DFT results

formula  space group  functional  bulk modulus [GPa]
Pt4GaSi  #123  r²SCAN  212